Simulation summary

AlB2-type TiB2 (P6/mmm) by GGA-PBEsol => density of states within about 0.2 eV of the Fermi level 0.124 states/eV per atom
TaMo (Cmmm) by GGA-PBE => density of states within about 0.2 eV of the Fermi level 0.666 states/eV per atom, mean Fermi velocity 6.983 10⁵ m/s
Ta3WMo2 (Amm2) by GGA-PBE => density of states within about 0.2 eV of the Fermi level 0.690 states/eV per atom
face-centered tetragonal In by GGA-PBE => density of states within about 0.2 eV of the Fermi level 0.464 states/eV per atom, mean Fermi velocity 14.34 10⁵ m/s
CsCl-type LuAu by r²SCAN => density of states within about 0.2 eV of the Fermi level 0.462 states/eV per atom, mean Fermi velocity 7.733 10⁵ m/s, shear modulus (Hill average) 46.05 GPa, Young's modulus (Hill average) 120.7 GPa, elastic constant C11 160.8 GPa, elastic constant C12 79.34 GPa
NbW (Cmmm), uniaxial strain ε = -0.75% along [010] by GGA-PBE => density of states within about 0.2 eV of the Fermi level 0.655 states/eV per atom, mean Fermi velocity 7.184 10⁵ m/s, energy relative to the unstrained cell 0.483 meV/atom, uniaxial stress, positive in tension -1.290 GPa
Li2Nb2O3Te3 (R3) by GGA-PBE => density of states within about 0.2 eV of the Fermi level 0.517 states/eV per atom
Pd3Au3Sn2 (R-3m) by GGA-PBEsol => density of states within about 0.2 eV of the Fermi level 0.403 states/eV per atom
Na3Au3Sb2 (R-3m) by RPBE (remark: doubtful) => density of states within about 0.2 eV of the Fermi level 0.043 states/eV per atom
NaSn3 (Pm-3m), ε = +2.4% along [001], all other strain components zero by DFT-LDA => density of states within about 0.2 eV of the Fermi level 0.418 states/eV per atom, energy relative to the unstrained cell 2.704 meV/atom, uniaxial stress, positive in tension 1.307 GPa
HfTiVN3 (P3m1), P = 8 GPa by r²SCAN => density of states within about 0.2 eV of the Fermi level 0.468 states/eV per atom
Nb2Mo (P-3m1) by rSCAN => density of states within about 0.2 eV of the Fermi level 0.825 states/eV per atom
RuCoPtSi6 (I4mm) by GGA-PBEsol => density of states within about 0.2 eV of the Fermi level 0.398 states/eV per atom
Ti (Fm-3m) by GGA-PBE => density of states within about 0.2 eV of the Fermi level 1.728 states/eV per atom, mean Fermi velocity 3.375 10⁵ m/s, shear modulus (Hill average) 36.81 GPa, Young's modulus (Hill average) 99.12 GPa, elastic constant C11 132.7 GPa, elastic constant C12 94.80 GPa [experiment: Ti (hcp, P63/mmc): Young's modulus = 110 GPa; Ti (α, P63/mmc): shear modulus = 42 GPa (300 K)]
Pt3Ni3As2 (P-4m2) by vdW-DF-C09 => density of states within about 0.2 eV of the Fermi level 1.155 states/eV per atom
NbReS4 (P-6m2) by DFT-LDA => density of states within about 0.2 eV of the Fermi level 0.753 states/eV per atom